DFT results

When Mn4Fe8CoNi in C2 is calculated with DFT (r2SCAN) (remark: doubtful: it includes the strain energy of another functional's geometry), the formation energy is 0.4 eV per atom. When PbCdSSe in R-3m is calculated with SCAN+rVV10 (remark: doubtful: it includes the strain energy of another functional's geometry), the formation energy is -0.6 eV per atom.